crystal; case; functional; remark; nuclear quadrupole coupling constant C_Q of ¹⁷O [MHz]; EFG tensor asymmetry
amorphous InGaZnO4 (cooled at 3 K/ps); "O atom (bonded to 2 In and 3 Zn; to 2 In and 2 Zn without the defect; 3.58 Å from the defect) at interstitial H (charge -1; as a hydroxyl; nearest metals Ga at 2.4 Å, Ga at 2.4 Å, Zn at 2.5 Å, In at 3.1 Å and In at 3.2 Å)"; r²SCAN; "such values missed their lab check; a learned potential made the glass; metals trap two of the electrons, and in HSE06 such forms are almost never as stable as charge +1; includes a lasting rearrangement of the glass; the sign means little, as η is near 1"; -1.96; 0.99